Computed values

Crystal, Case, Method, Remark, Result
F/Ru(0001) at a coverage of 4.0 atoms/nm², "recoil ejection of F from the surface, 4.32 eV primary knock-on atom F, 0.01 Å deeper than the outermost atom, 3 F–Ru bonds to the slab, directed along the normal toward vacuum, 0.76 nm² cell, 0 K, one simulation", r2SCAN molecular dynamics, the fragment may still share charge with the slab where its flight was stopped, "mag. moment on the F (atomic spheres, 8.33 fs) 0.00 μB; mag. moment on the F (atomic spheres, 18.15 fs) 0.00 μB; mag. moment on the F (atomic spheres, 28.22 fs) 0.00 μB; mag. moment on the F (atomic spheres, 43.21 fs) 0.45 μB; mag. moment on the F (atomic spheres, 60.78 fs) 0.51 μB"
F/Al(100) at a coverage of 12.6 atoms/nm², "recoil ejection of F from the surface, 1.27 nm² slab at 0 K, outermost F with 2 bonds to substrate Al, launched at 9.717 eV along the outward normal, single run", r2SCAN molecular dynamics, the fragment may still share charge with the slab where its flight was stopped, "mag. moment on the F (atomic spheres, 5.56 fs) 0.00 μB; mag. moment on the F (atomic spheres, 11.84 fs) 0.00 μB; mag. moment on the F (atomic spheres, 17.94 fs) 0.00 μB; mag. moment on the F (atomic spheres, 26.51 fs) 0.00 μB; mag. moment on the F (atomic spheres, 36.59 fs) 0.24 μB; mag. moment on the F (atomic spheres, 46.11 fs) 0.31 μB"